amorphous HfO2 with 6.7 OH per nm², reaction MoO2Cl2 → MoO2Cl* + Cl* at a full inhibitor layer of trimethoxy(propyl)silane (bound by Si(nPr)(OMe)3 + H* → SiC5H13O2* + CH4O; 2.5 per nm²), 1.19 nm² cell, gas at 10 Pa / transition-state theory on rev-vdW-DF2//r²SCAN+rVV10 (remark: not checked against measurements; from a constrained structure, not a true saddle; in the adsorbed product the ligand only bridges to the surface; one patch of a glass that a learned potential made; the product can fall back, so it assumes a further step that takes 1 s; the top may be a constrained point on the way into the layer; with estimated vibrations) / log10 of the net rate per site in s⁻¹, ignoring competing reactions (250 °C): -6.1 / log10 of the net rate per site in s⁻¹, ignoring competing reactions (400 °C): -7.8 / log10 of the net rate per site in s⁻¹, ignoring competing reactions (550 °C): -8.9
clean (100) surface of TiN, reaction [C4H9S]* + MoCl5 → Cl* + [C4H9S]MoCl4 at a full inhibitor layer of butanethiol (bound by BuSH → C4H9S* + ½ H2; 5.6 per nm²), less one molecule per cell,, 1.78 nm² supercell, gas pressure 10 Pa / transition-state theory on r²SCAN+rVV10 (remark: not checked against measurements; from a constrained structure, not a true saddle; other bonds change too; the adsorbed precursor is ionized, so this holds only at about one per cell; the reference layer relaxed to a lower form; the top may be a constrained point on the way into the layer; with estimated vibrations) / log10 of the net rate per site in s⁻¹, ignoring competing reactions (250 °C): 3.3 / log10 of the net rate per site in s⁻¹, ignoring competing reactions (400 °C): 2.4 / log10 of the net rate per site in s⁻¹, ignoring competing reactions (550 °C): 1.8
clean (0001) surface of cobalt, reaction Hf(NMe2)4 → Hf(NMe2)3* + NMe2* (Hf(NMe2)4 = tetrakis(dimethylamido)hafnium) at a full inhibitor layer of acetic acid (bound by AcOH → C2H3O2* + ½ H2; 6.8 per nm²), less one molecule per cell,, 1.47 nm² supercell, gas pressure 10 Pa / transition-state theory on rev-vdW-DF2//r²SCAN+rVV10 (remark: not checked against measurements; from a constrained structure, not a true saddle; the product can fall back, so it assumes a further step that takes 1 s; the top may be a constrained point on the way into the layer; with estimated vibrations) / log10 of the net rate per site in s⁻¹, ignoring competing reactions (150 °C): -11.7 / log10 of the net rate per site in s⁻¹, ignoring competing reactions (250 °C): -13.0 / log10 of the net rate per site in s⁻¹, ignoring competing reactions (350 °C): -13.9
clean (0001) surface of ruthenium, reaction [C5H5N]* + Ru(PhEt)(Et-chd) → [C5H5N]Ru(PhEt)* + Et-chd (Ru(PhEt)(Et-chd) = (1-ethyl-1,4-cyclohexadiene)(ethylbenzene)ruthenium) at a full inhibitor layer of pyridine (bound by pyridine → pyridine*; 2.5 per nm²), 1.57 nm² supercell, gas pressure 10 Pa / transition-state theory on optB88-vdW//r²SCAN+rVV10 (remark: not checked against measurements; a spectator ligand has slipped on or left its metal; from a constrained structure, not a true saddle; with estimated vibrations) / log10 of the net rate per site in s⁻¹, ignoring competing reactions (150 °C): -11.1 / log10 of the net rate per site in s⁻¹, ignoring competing reactions (250 °C): -9.0 / log10 of the net rate per site in s⁻¹, ignoring competing reactions (350 °C): -7.6
clean (111) surface of copper, reaction SiMe2(NMe2)2 → SiMe2(NMe2)* + NMe2* (SiMe2(NMe2)2 = bis(dimethylamino)dimethylsilane), 0.88 nm² supercell, gas pressure 10 Pa / transition-state theory on r²SCAN+rVV10 (remark: this method missed its lab check on sticking probabilities; a lower path may exist; crowded by its periodic images; the product can fall back, so it assumes a further step that takes 1 s; with estimated vibrations) / log10 of the net rate per site in s⁻¹, ignoring competing reactions (150 °C): -7.7 / log10 of the net rate per site in s⁻¹, ignoring competing reactions (250 °C): -9.1 / log10 of the net rate per site in s⁻¹, ignoring competing reactions (350 °C): -10.1 / log10 of the net rate per site in s⁻¹, ignoring competing reactions (450 °C): -10.7
a-SiO₂ with a surface OH coverage of 4.1 per nm², reaction Ru(C6H6)(chd) → Ru(C6H6)* + chd (Ru(C6H6)(chd) = (benzene)(1,3-cyclohexadiene)ruthenium) at a full inhibitor layer of (dimethylamino)trimethylsilane (bound by SiMe3(NMe2) + H* → SiC3H9* + C2H7N; 2.8 per nm²), less one molecule per cell,, 1.45 nm² supercell, gas pressure 10 Pa / transition-state theory on optB88-vdW//r²SCAN+rVV10 (remark: not checked against measurements; no saddle was found; one patch of a glass that a learned potential made; the products lie above the transition state; the slab has a lower form; with estimated vibrations) / log10 of the net rate per site in s⁻¹, ignoring competing reactions (150 °C): -28.7 / log10 of the net rate per site in s⁻¹, ignoring competing reactions (250 °C): -22.4 / log10 of the net rate per site in s⁻¹, ignoring competing reactions (350 °C): -18.2
amorphous Si3N4 with 4.3 NH2 and 4.3 NH per nm², reaction [C5H7O2]* + RuCpEt(CO)2 → [C5H7O2]Ru(C5H5)Et(CO)* + CO (RuCpEt(CO)2 = dicarbonyl(cyclopentadienyl)(ethyl)ruthenium) at a full inhibitor layer of acetylacetone (enol) (bound by Hacac + NH2* → C5H7O2* + NH3; 3.4 per nm²), less one molecule per cell,, 1.16 nm² cell, gas at 10 Pa / transition-state theory on r²SCAN+rVV10 (remark: not checked against measurements; an unconfirmed saddle; its edge-sharing tetrahedra may be unusually reactive; one patch of a glass that a learned potential made; the separated products may be too high; the slab has a lower form; with estimated vibrations) / log10 of the net rate per site in s⁻¹, ignoring competing reactions (150 °C): -21.7 / log10 of the net rate per site in s⁻¹, ignoring competing reactions (250 °C): -18.1 / log10 of the net rate per site in s⁻¹, ignoring competing reactions (350 °C): -15.6
wurtzite CoO(0001) with 5.7 bridging OH per nm² (a model of native cobalt oxide), reaction O-H* + HfCp(OMe)3 → O-Hf(OMe)3* + CpH (HfCp(OMe)3 = (cyclopentadienyl)trimethoxohafnium), 1.40 nm² supercell, gas pressure 10 Pa / transition-state theory on optB88-vdW//r²SCAN+rVV10 (remark: r2SCAN+rVV10 missed its lab check on sticking probabilities; includes a rearrangement of the surface; other bonds change too; this method nearly closes the oxide's gap; with estimated vibrations) / log10 of the net rate per site in s⁻¹, ignoring competing reactions (150 °C): 4.1 / log10 of the net rate per site in s⁻¹, ignoring competing reactions (250 °C): 4.1 / log10 of the net rate per site in s⁻¹, ignoring competing reactions (350 °C): 4.1 / log10 of the net rate per site in s⁻¹, ignoring competing reactions (450 °C): 4.0
amorphous Al2O3 with 7.2 OH per nm², reaction O-H* + MoO2Cl2 → O-MoO2Cl* + HCl at a full inhibitor layer of ethanol (bound by EtOH + OH* → C2H5O* + H2O; 5.4 per nm²), less one molecule per cell,, 1.11 nm² cell, gas at 10 Pa / transition-state theory on optB88-vdW//r²SCAN+rVV10 (remark: not checked against measurements; one patch of a glass that a learned potential made; the slab has a lower form; with estimated vibrations) / log10 of the net rate per site in s⁻¹, ignoring competing reactions (250 °C): 2.7 / log10 of the net rate per site in s⁻¹, ignoring competing reactions (400 °C): 1.8 / log10 of the net rate per site in s⁻¹, ignoring competing reactions (550 °C): 1.3
clean (110) surface of molybdenum, reaction PhPO3H2 → C6H6O3P* + H* (by O-H scission; PhPO3H2 = phenylphosphonic acid), 1.12 nm² supercell, gas pressure 10 Pa / transition-state theory on rev-vdW-DF2//r²SCAN+rVV10 (remark: this method missed its lab check on sticking probabilities) / log10 of the net rate per site in s⁻¹, ignoring competing reactions (150 °C): 4.3 / log10 of the net rate per site in s⁻¹, ignoring competing reactions (250 °C): 4.3 / log10 of the net rate per site in s⁻¹, ignoring competing reactions (350 °C): 4.2 / log10 of the net rate per site in s⁻¹, ignoring competing reactions (450 °C): 4.2
NH₂/NH₃-terminated AlN(0001), with NH₂ on 3/4 and NH₃ on 1/4 of the topmost Al atoms, reaction N-H* + Ru(acac)2(CO)2 → N-Ru(acac)(CO)2* + Hacac (Ru(acac)2(CO)2 = bis(acetylacetonato)dicarbonylruthenium), 1.00 nm² supercell, gas pressure 10 Pa / transition-state theory on HSE06-D3(BJ)//r²SCAN+rVV10 (remark: r2SCAN+rVV10 missed its lab check on sticking probabilities; a higher saddle may lie on the way; crowded by its periodic images; no saddle was found; the polar slab has an unscreened field) / log10 of the net rate per site in s⁻¹, ignoring competing reactions (150 °C): -9.2 / log10 of the net rate per site in s⁻¹, ignoring competing reactions (250 °C): -7.8 / log10 of the net rate per site in s⁻¹, ignoring competing reactions (350 °C): -6.8 / log10 of the net rate per site in s⁻¹, ignoring competing reactions (450 °C): -6.1
disordered RuO2 layer on Ru(0001), with 3.8 OH per nm² (a model of ruthenium's native oxide), reaction O-H* + Ru(tmm)(CO)3 → O-Ru(CO)3(tmm·H)* (Ru(tmm)(CO)3 = tricarbonyl(trimethylenemethane)ruthenium) at a full inhibitor layer of (dimethylamino)trimethylsilane (bound by SiMe3(NMe2) + H* → SiC3H9* + C2H7N; 2.5 per nm²), 1.57 nm² cell, gas at 10 Pa / transition-state theory on rev-vdW-DF2//r²SCAN+rVV10 (remark: not checked against measurements; a surface atom is drawn up, over an unknown barrier; from a constrained structure, not a true saddle; its electronic state is in doubt; one patch of a glass that a learned potential made; the product can fall back, so it assumes a further step that takes 1 s; the true top may be higher; with estimated vibrations) / log10 of the net rate per site in s⁻¹, ignoring competing reactions (150 °C): -26.8 / log10 of the net rate per site in s⁻¹, ignoring competing reactions (250 °C): -24.4 / log10 of the net rate per site in s⁻¹, ignoring competing reactions (350 °C): -22.8
a-TiO₂ with 4.1 OH groups per nm² after chemisorption of Ru(PhEt)(Et-chd) at a surface O-H site to form O-Ru(PhEt)(Et-chd·H)*, reaction Ru(PhEt)(Et-chd·H)* + H2 → Ru(Et-chd·H)(H2)* + PhEt (with the co-reactant's H-H bond parted), 1.46 nm² supercell, gas pressure 10 Pa / transition-state theory on r²SCAN+rVV10 (remark: not checked against measurements; a lower path may exist; from a constrained structure, not a true saddle; one patch of a glass that a learned potential made; the precursor's own reaction is doubtful; with estimated vibrations) / log10 of the net rate per site in s⁻¹, ignoring competing reactions (150 °C): -2.6 / log10 of the net rate per site in s⁻¹, ignoring competing reactions (250 °C): -0.7 / log10 of the net rate per site in s⁻¹, ignoring competing reactions (350 °C): 0.2 / log10 of the net rate per site in s⁻¹, ignoring competing reactions (450 °C): 0.8
amorphous WO₃ surface bearing 4.1 OH groups per square nanometer, a model of the native oxide on W metal, reaction O-H* + MoO2Cl2 → O-MoO2Cl* + HCl at a full inhibitor layer of butanethiol (bound by BuSH + OH* → C4H9S* + H2O; 4.1 per nm²), less one molecule per cell,, 1.46 nm² supercell, gas pressure 10 Pa / transition-state theory on optB88-vdW//r²SCAN+rVV10 (remark: not checked against measurements; one patch of a glass that a learned potential made; with estimated vibrations) / log10 of the net rate per site in s⁻¹, ignoring competing reactions (250 °C): -2.3 / log10 of the net rate per site in s⁻¹, ignoring competing reactions (400 °C): -2.0 / log10 of the net rate per site in s⁻¹, ignoring competing reactions (550 °C): -1.8
Si(110) slab with one H adsorbed on each Si atom of the top layer, reaction SiH3Me → SiH2Me* + H* (opening one of the surface's Si-Si bonds; SiH3Me = methylsilane), 1.25 nm² supercell, gas pressure 10 Pa / transition-state theory on rev-vdW-DF2//r²SCAN+rVV10 (remark: this method missed its lab check on sticking probabilities; the product can fall back, so it assumes a further step that takes 1 s; with estimated vibrations) / log10 of the net rate per site in s⁻¹, ignoring competing reactions (150 °C): -26.0 / log10 of the net rate per site in s⁻¹, ignoring competing reactions (250 °C): -21.0 / log10 of the net rate per site in s⁻¹, ignoring competing reactions (350 °C): -19.2 / log10 of the net rate per site in s⁻¹, ignoring competing reactions (450 °C): -18.2
clean (110) surface of tungsten, reaction [C4H10O3P]H* + Ru(EtCp)2 → [C4H10O3P]Ru(EtCp)* + EtCpH (Ru(EtCp)2 = bis(ethylcyclopentadienyl)ruthenium) at a full inhibitor layer of butylphosphonic acid (bound by BuPO3H2 → PC4H10O3* + ½ H2; 5.4 per nm²), less one molecule per cell,, 1.48 nm² supercell, gas pressure 10 Pa / transition-state theory on r²SCAN+rVV10 (remark: not checked against measurements; from a constrained structure, not a true saddle; the final products' energy is unknown; the reference layer relaxed to a lower form; with estimated vibrations) / log10 of the net rate per site in s⁻¹, ignoring competing reactions (150 °C): -61.7 / log10 of the net rate per site in s⁻¹, ignoring competing reactions (250 °C): -50.3 / log10 of the net rate per site in s⁻¹, ignoring competing reactions (350 °C): -42.5